According to RS-DDH, C22H12S4 (P-1) (P = 1 GPa) has a computed bandgap of 2.8 eV.